DFT results

1. Hf<sub>6</sub>O in #148: DFT (r2SCAN) phonon free energy F<sub>ph</sub>(50 K) 29 meV per atom, phonon free energy F<sub>ph</sub>(100 K) 25 meV per atom, phonon free energy F<sub>ph</sub>(200 K) 3 meV per atom, phonon free energy F<sub>ph</sub>(298 K) -29 meV per atom, phonon free energy F<sub>ph</sub>(600 K) -171 meV per atom, phonon free energy F<sub>ph</sub>(1000 K) -418 meV per atom
2. Na<sub>6</sub>ZnS<sub>4</sub> in #186: DFT (r2SCAN) phonon free energy F<sub>ph</sub>(50 K) 32 meV per atom, phonon free energy F<sub>ph</sub>(100 K) 28 meV per atom, phonon free energy F<sub>ph</sub>(200 K) 10 meV per atom, phonon free energy F<sub>ph</sub>(298 K) -18 meV per atom, phonon free energy F<sub>ph</sub>(600 K) -149 meV per atom, phonon free energy F<sub>ph</sub>(1000 K) -382 meV per atom
3. CaGe3 in I4/mmm: DFT (r2SCAN) phonon free energy F<sub>ph</sub>(50 K) 23 meV per atom, phonon free energy F<sub>ph</sub>(100 K) 18 meV per atom, phonon free energy F<sub>ph</sub>(200 K) -5 meV per atom, phonon free energy F<sub>ph</sub>(298 K) -41 meV per atom, phonon free energy F<sub>ph</sub>(600 K) -193 meV per atom, phonon free energy F<sub>ph</sub>(1000 K) -454 meV per atom
4. magnesium perchlorate in #14: DFT (r2SCAN) phonon free energy F<sub>ph</sub>(50 K) 95 meV per atom, phonon free energy F<sub>ph</sub>(100 K) 93 meV per atom, phonon free energy F<sub>ph</sub>(200 K) 84 meV per atom, phonon free energy F<sub>ph</sub>(298 K) 68 meV per atom, phonon free energy F<sub>ph</sub>(600 K) -11 meV per atom, phonon free energy F<sub>ph</sub>(1000 K) -165 meV per atom
5. Cm<sub>6</sub>HfO<sub>12</sub> in #148: DFT (r2SCAN) phonon free energy F<sub>ph</sub>(50 K) 49 meV per atom, phonon free energy F<sub>ph</sub>(100 K) 46 meV per atom, phonon free energy F<sub>ph</sub>(200 K) 33 meV per atom, phonon free energy F<sub>ph</sub>(298 K) 11 meV per atom, phonon free energy F<sub>ph</sub>(600 K) -96 meV per atom, phonon free energy F<sub>ph</sub>(1000 K) -296 meV per atom
6. NaSnP in #186: r2SCAN+rVV10 phonon free energy F<sub>ph</sub>(50 K) 30 meV per atom, phonon free energy F<sub>ph</sub>(100 K) 25 meV per atom, phonon free energy F<sub>ph</sub>(200 K) 4 meV per atom, phonon free energy F<sub>ph</sub>(298 K) -28 meV per atom, phonon free energy F<sub>ph</sub>(600 K) -169 meV per atom, phonon free energy F<sub>ph</sub>(1000 K) -415 meV per atom
7. rubidium metaarsenite in #57: DFT (r2SCAN) phonon free energy F<sub>ph</sub>(50 K) 50 meV per atom, phonon free energy F<sub>ph</sub>(100 K) 46 meV per atom, phonon free energy F<sub>ph</sub>(200 K) 28 meV per atom, phonon free energy F<sub>ph</sub>(298 K) 1 meV per atom, phonon free energy F<sub>ph</sub>(600 K) -120 meV per atom, phonon free energy F<sub>ph</sub>(1000 K) -338 meV per atom
8. Cu2InCrO4 in P-3m1: r2SCAN+U phonon free energy F<sub>ph</sub>(50 K) 63 meV per atom, phonon free energy F<sub>ph</sub>(100 K) 61 meV per atom, phonon free energy F<sub>ph</sub>(200 K) 50 meV per atom, phonon free energy F<sub>ph</sub>(298 K) 31 meV per atom, phonon free energy F<sub>ph</sub>(600 K) -62 meV per atom, phonon free energy F<sub>ph</sub>(1000 K) -241 meV per atom
9. zirconium nitride chloride in #166: r2SCAN+rVV10 phonon free energy F<sub>ph</sub>(50 K) 60 meV per atom, phonon free energy F<sub>ph</sub>(100 K) 58 meV per atom, phonon free energy F<sub>ph</sub>(200 K) 48 meV per atom, phonon free energy F<sub>ph</sub>(298 K) 30 meV per atom, phonon free energy F<sub>ph</sub>(600 K) -63 meV per atom, phonon free energy F<sub>ph</sub>(1000 K) -242 meV per atom
10. praseodymium niobate in #15: DFT (r2SCAN) phonon free energy F<sub>ph</sub>(50 K) 65 meV per atom, phonon free energy F<sub>ph</sub>(100 K) 63 meV per atom, phonon free energy F<sub>ph</sub>(200 K) 53 meV per atom, phonon free energy F<sub>ph</sub>(298 K) 35 meV per atom, phonon free energy F<sub>ph</sub>(600 K) -56 meV per atom, phonon free energy F<sub>ph</sub>(1000 K) -232 meV per atom
11. ScNiAl<sub>2</sub> in #63: DFT (r2SCAN) phonon free energy F<sub>ph</sub>(50 K) 44 meV per atom, phonon free energy F<sub>ph</sub>(100 K) 42 meV per atom, phonon free energy F<sub>ph</sub>(200 K) 31 meV per atom, phonon free energy F<sub>ph</sub>(298 K) 10 meV per atom, phonon free energy F<sub>ph</sub>(600 K) -95 meV per atom, phonon free energy F<sub>ph</sub>(1000 K) -294 meV per atom
12. Sc<sub>3</sub>Cu<sub>4</sub>Si<sub>4</sub> in #71: DFT (r2SCAN) phonon free energy F<sub>ph</sub>(50 K) 42 meV per atom, phonon free energy F<sub>ph</sub>(100 K) 40 meV per atom, phonon free energy F<sub>ph</sub>(200 K) 27 meV per atom, phonon free energy F<sub>ph</sub>(298 K) 5 meV per atom, phonon free energy F<sub>ph</sub>(600 K) -105 meV per atom, phonon free energy F<sub>ph</sub>(1000 K) -310 meV per atom
13. Zn<sub>2</sub>Fe(PO<sub>4</sub>)<sub>2</sub> in #2: r2SCAN+U phonon free energy F<sub>ph</sub>(50 K) 85 meV per atom, phonon free energy F<sub>ph</sub>(100 K) 83 meV per atom, phonon free energy F<sub>ph</sub>(200 K) 74 meV per atom, phonon free energy F<sub>ph</sub>(298 K) 58 meV per atom, phonon free energy F<sub>ph</sub>(600 K) -22 meV per atom, phonon free energy F<sub>ph</sub>(1000 K) -181 meV per atom
14. manganese dihydrogen diphosphate in #15: r2SCAN+U phonon free energy F<sub>ph</sub>(50 K) 128 meV per atom, phonon free energy F<sub>ph</sub>(100 K) 127 meV per atom, phonon free energy F<sub>ph</sub>(200 K) 120 meV per atom, phonon free energy F<sub>ph</sub>(298 K) 107 meV per atom, phonon free energy F<sub>ph</sub>(600 K) 41 meV per atom, phonon free energy F<sub>ph</sub>(1000 K) -92 meV per atom
15. Zn<sub>3</sub>InAlO<sub>6</sub> in #160: DFT (r2SCAN) phonon free energy F<sub>ph</sub>(50 K) 67 meV per atom, phonon free energy F<sub>ph</sub>(100 K) 65 meV per atom, phonon free energy F<sub>ph</sub>(200 K) 56 meV per atom, phonon free energy F<sub>ph</sub>(298 K) 41 meV per atom, phonon free energy F<sub>ph</sub>(600 K) -44 meV per atom, phonon free energy F<sub>ph</sub>(1000 K) -211 meV per atom
16. Rb<sub>2</sub>Zr(IO<sub>3</sub>)<sub>6</sub> in #148: DFT (r2SCAN) phonon free energy F<sub>ph</sub>(50 K) 60 meV per atom, phonon free energy F<sub>ph</sub>(100 K) 57 meV per atom, phonon free energy F<sub>ph</sub>(200 K) 42 meV per atom, phonon free energy F<sub>ph</sub>(298 K) 19 meV per atom, phonon free energy F<sub>ph</sub>(600 K) -88 meV per atom, phonon free energy F<sub>ph</sub>(1000 K) -285 meV per atom
17. As<sub>2</sub>Te<sub>3</sub>O<sub>11</sub> in #2: r2SCAN+rVV10 phonon free energy F<sub>ph</sub>(50 K) 70 meV per atom, phonon free energy F<sub>ph</sub>(100 K) 68 meV per atom, phonon free energy F<sub>ph</sub>(200 K) 57 meV per atom, phonon free energy F<sub>ph</sub>(298 K) 39 meV per atom, phonon free energy F<sub>ph</sub>(600 K) -50 meV per atom, phonon free energy F<sub>ph</sub>(1000 K) -223 meV per atom
18. ordered In<sub>0.75</sub>Ga<sub>0.25</sub>P in #215: DFT (r2SCAN) phonon free energy F<sub>ph</sub>(50 K) 39 meV per atom, phonon free energy F<sub>ph</sub>(100 K) 36 meV per atom, phonon free energy F<sub>ph</sub>(200 K) 19 meV per atom, phonon free energy F<sub>ph</sub>(298 K) -8 meV per atom, phonon free energy F<sub>ph</sub>(600 K) -131 meV per atom, phonon free energy F<sub>ph</sub>(1000 K) -352 meV per atom
19. europium hydride bromide in #129: DFT (r2SCAN) phonon free energy F<sub>ph</sub>(50 K) 64 meV per atom, phonon free energy F<sub>ph</sub>(100 K) 59 meV per atom, phonon free energy F<sub>ph</sub>(200 K) 38 meV per atom, phonon free energy F<sub>ph</sub>(298 K) 10 meV per atom, phonon free energy F<sub>ph</sub>(600 K) -114 meV per atom, phonon free energy F<sub>ph</sub>(1000 K) -332 meV per atom
20. barium zirconium borate in #167: DFT (r2SCAN) phonon free energy F<sub>ph</sub>(50 K) 92 meV per atom, phonon free energy F<sub>ph</sub>(100 K) 90 meV per atom, phonon free energy F<sub>ph</sub>(200 K) 80 meV per atom, phonon free energy F<sub>ph</sub>(298 K) 64 meV per atom, phonon free energy F<sub>ph</sub>(600 K) -18 meV per atom, phonon free energy F<sub>ph</sub>(1000 K) -177 meV per atom
21. MgHf<sub>2</sub>O<sub>5</sub> in #63: DFT (r2SCAN) phonon free energy F<sub>ph</sub>(50 K) 67 meV per atom, phonon free energy F<sub>ph</sub>(100 K) 66 meV per atom, phonon free energy F<sub>ph</sub>(200 K) 57 meV per atom, phonon free energy F<sub>ph</sub>(298 K) 41 meV per atom, phonon free energy F<sub>ph</sub>(600 K) -45 meV per atom, phonon free energy F<sub>ph</sub>(1000 K) -214 meV per atom
22. CsKNaSb in P-3m1: r2SCAN+rVV10 phonon free energy F<sub>ph</sub>(50 K) 15 meV per atom, phonon free energy F<sub>ph</sub>(100 K) 6 meV per atom, phonon free energy F<sub>ph</sub>(200 K) -28 meV per atom, phonon free energy F<sub>ph</sub>(298 K) -73 meV per atom, phonon free energy F<sub>ph</sub>(600 K) -256 meV per atom, phonon free energy F<sub>ph</sub>(1000 K) -559 meV per atom
23. Ga<sub>2</sub>TeS<sub>2</sub> in #9: r2SCAN+rVV10 phonon free energy F<sub>ph</sub>(50 K) 35 meV per atom, phonon free energy F<sub>ph</sub>(100 K) 30 meV per atom, phonon free energy F<sub>ph</sub>(200 K) 11 meV per atom, phonon free energy F<sub>ph</sub>(298 K) -19 meV per atom, phonon free energy F<sub>ph</sub>(600 K) -152 meV per atom, phonon free energy F<sub>ph</sub>(1000 K) -387 meV per atom
24. YPd<sub>2</sub>Ge<sub>2</sub> in #139: DFT (r2SCAN) phonon free energy F<sub>ph</sub>(50 K) 25 meV per atom, phonon free energy F<sub>ph</sub>(100 K) 20 meV per atom, phonon free energy F<sub>ph</sub>(200 K) -3 meV per atom, phonon free energy F<sub>ph</sub>(298 K) -37 meV per atom, phonon free energy F<sub>ph</sub>(600 K) -186 meV per atom, phonon free energy F<sub>ph</sub>(1000 K) -443 meV per atom
25. potassium tetrafluoroargentate(III) in #140: DFT (r2SCAN) phonon free energy F<sub>ph</sub>(50 K) 44 meV per atom, phonon free energy F<sub>ph</sub>(100 K) 39 meV per atom, phonon free energy F<sub>ph</sub>(200 K) 21 meV per atom, phonon free energy F<sub>ph</sub>(298 K) -6 meV per atom, phonon free energy F<sub>ph</sub>(600 K) -131 meV per atom, phonon free energy F<sub>ph</sub>(1000 K) -354 meV per atom
26. germanium disulfide in #137: r2SCAN+rVV10 phonon free energy F<sub>ph</sub>(50 K) 44 meV per atom, phonon free energy F<sub>ph</sub>(100 K) 41 meV per atom, phonon free energy F<sub>ph</sub>(200 K) 27 meV per atom, phonon free energy F<sub>ph</sub>(298 K) 3 meV per atom, phonon free energy F<sub>ph</sub>(600 K) -110 meV per atom, phonon free energy F<sub>ph</sub>(1000 K) -318 meV per atom
27. CaF2-type PtGa<sub>2</sub>: DFT (r2SCAN) phonon free energy F<sub>ph</sub>(50 K) 23 meV per atom, phonon free energy F<sub>ph</sub>(100 K) 18 meV per atom, phonon free energy F<sub>ph</sub>(200 K) -6 meV per atom, phonon free energy F<sub>ph</sub>(298 K) -42 meV per atom, phonon free energy F<sub>ph</sub>(600 K) -196 meV per atom, phonon free energy F<sub>ph</sub>(1000 K) -459 meV per atom
28. PrBi<sub>2</sub>O<sub>4</sub>Cl in #123: DFT (r2SCAN) phonon free energy F<sub>ph</sub>(50 K) 46 meV per atom, phonon free energy F<sub>ph</sub>(100 K) 42 meV per atom, phonon free energy F<sub>ph</sub>(200 K) 27 meV per atom, phonon free energy F<sub>ph</sub>(298 K) 2 meV per atom, phonon free energy F<sub>ph</sub>(600 K) -114 meV per atom, phonon free energy F<sub>ph</sub>(1000 K) -325 meV per atom
29. Ba<sub>2</sub>ZnO<sub>3</sub> in #15: DFT (r2SCAN) phonon free energy F<sub>ph</sub>(50 K) 41 meV per atom, phonon free energy F<sub>ph</sub>(100 K) 38 meV per atom, phonon free energy F<sub>ph</sub>(200 K) 21 meV per atom, phonon free energy F<sub>ph</sub>(298 K) -5 meV per atom, phonon free energy F<sub>ph</sub>(600 K) -127 meV per atom, phonon free energy F<sub>ph</sub>(1000 K) -346 meV per atom
30. Ni<sub>7</sub>Pt in #225: DFT (r2SCAN) phonon free energy F<sub>ph</sub>(50 K) 36 meV per atom, phonon free energy F<sub>ph</sub>(100 K) 33 meV per atom, phonon free energy F<sub>ph</sub>(200 K) 19 meV per atom, phonon free energy F<sub>ph</sub>(298 K) -6 meV per atom, phonon free energy F<sub>ph</sub>(600 K) -126 meV per atom, phonon free energy F<sub>ph</sub>(1000 K) -344 meV per atom
31. HgBeTe₂ in Cm: r2SCAN+rVV10 phonon free energy F<sub>ph</sub>(50 K) 30 meV per atom, phonon free energy F<sub>ph</sub>(100 K) 23 meV per atom, phonon free energy F<sub>ph</sub>(200 K) -3 meV per atom, phonon free energy F<sub>ph</sub>(298 K) -39 meV per atom, phonon free energy F<sub>ph</sub>(600 K) -193 meV per atom, phonon free energy F<sub>ph</sub>(1000 K) -456 meV per atom
32. Nb<sub>3</sub>B<sub>2</sub> in #127: DFT (r2SCAN) phonon free energy F<sub>ph</sub>(50 K) 64 meV per atom, phonon free energy F<sub>ph</sub>(100 K) 63 meV per atom, phonon free energy F<sub>ph</sub>(200 K) 56 meV per atom, phonon free energy F<sub>ph</sub>(298 K) 41 meV per atom, phonon free energy F<sub>ph</sub>(600 K) -42 meV per atom, phonon free energy F<sub>ph</sub>(1000 K) -207 meV per atom